Computed values

## Ti15AlO32 (Cmmm, No. 65)
r²SCAN results
mass density: 4.21 g/cm3
decomposition energy ΔE_d (compound minus competing phases): 36 meV/atom
E_coh: 6.68 eV/atom
density of states at the Fermi level: 0.11 per eV per atom

## BaFe2Se3 (Pm)
r2SCAN+rVV10 results
E_f: -1.09 eV/atom

## Cu6La2Ca3 (R-3m, No. 166)
r2SCAN+rVV10 results
compression modulus: 39 GPa

## TiHfMnLaO6 (P2/c, No. 13)
r²SCAN results
calculated band gap: 0.44 eV